* nonpolar o-phase (Pbcn) HfO2 (111) film with 5 layers of metal ions and vacuum on both sides, 4.9 x 5.7 x 5.2 Å reference cell for hkl, uncovered surfaces: r²SCAN+rVV10 (remark: not checked against measurements) mean cation–O bond length for 2-coordinate O at the surface 1.98 Å, average Bader charge of surface O_2c -1.26 e, mean cation–O bond length for 3-coordinate O at the surface 2.12 Å, average Bader charge of surface O_3c -1.35 e
* unsupported (001) nanosheet comprising 3 cationic layers of orthorhombic Pca21-Hf0.5Zr0.5O2, P ∥ c, alternating Hf/Zr planes, unpassivated: r²SCAN+rVV10 (remark: not checked against measurements; it may have no barrier to the lower form; only metastable) mean M–(μ_2-O) bond distance on the face with negative bound charge 1.96 Å, average Bader charge of 2-fold cation-coordinated oxygen at the negatively polarized surface -1.19 e, mean M–(μ_3-O) bond distance on the face with negative bound charge 2.19 Å, average Bader charge of 3-fold cation-coordinated oxygen at the negatively polarized surface -1.33 e